Within r2SCAN meta-GGA, Cu2TiO4 (space group P-1) is found to have a site magnetic moment (max.) of 0.60 μ_B, a magnetization of 0.00 T and a lowest energy among non-FM spin configurations, referenced to FM of -51 meV per magnetic atom. Within r2SCAN meta-GGA, Ag2Pd5Si3 (space group Cm) is found to have a ΔE_f of -0.5 eV/atom. rock-salt AgBr was studied in r2SCAN+rVV10, where its theoretical VBM–CBM gap equals 1.2 eV. Measurements on it find a band gap of 2.6 eV. Within r2SCAN+rVV10, InC (space group F-43m) is found to have a mean atomic volume of 17 Å³ per atom.